Simulation summary

GGA-PBEsol run on cubic Y3ZnCl3 (Pm-3m) finished: line resistivity at 8 nm linewidth and 300 K (square cross-section) = 126.8 μΩ cm
GGA-PBEsol run on tetragonal SnP (I4mm) finished: line resistivity at 8 nm linewidth and 300 K (square cross-section) = 17.1 μΩ cm
GGA-PBEsol run on NaZr2CO2 (P-3m1) finished: line resistivity at 8 nm linewidth and 300 K (square cross-section) = 27.5 μΩ cm
GGA-PBEsol run on rhombohedral Li3Ni2Si2 (R-3m) finished: line resistivity at 8 nm linewidth and 300 K (square cross-section) = 17.2 μΩ cm
GGA-PBEsol run on hexagonal NaYPt2As2 (P6_3/mmc) finished: line resistivity at 8 nm linewidth and 300 K (square cross-section) = 49.2 μΩ cm
GGA-PBEsol run on trigonal Pd3Bi2Te2 (P-3m1) finished: line resistivity at 8 nm linewidth and 300 K (square cross-section) = 30.6 μΩ cm
GGA-PBEsol run on ThRuSb (P-62m) finished: line resistivity at 8 nm linewidth and 300 K (square cross-section) = 122.3 μΩ cm
GGA-PBEsol run on V2C (Pnnm) finished: line resistivity at 8 nm linewidth and 300 K (square cross-section) = 46.9 μΩ cm
GGA-PBEsol run on tetragonal SrMg2Pd2 (I4/mmm) finished: line resistivity at 8 nm linewidth and 300 K (square cross-section) = 17.2 μΩ cm
GGA-PBEsol run on Mg3Ti2B10 (P6/mmm) finished: line resistivity at 8 nm linewidth and 300 K (square cross-section) = 16.3 μΩ cm
GGA-PBEsol run on cubic Li2CuAl (F-43m) finished: line resistivity at 8 nm linewidth and 300 K (square cross-section) = 15.7 μΩ cm
GGA-PBEsol run on tetragonal LaZn2Ga2 (I4/mmm) finished: line resistivity at 8 nm linewidth and 300 K (square cross-section) = 30.9 μΩ cm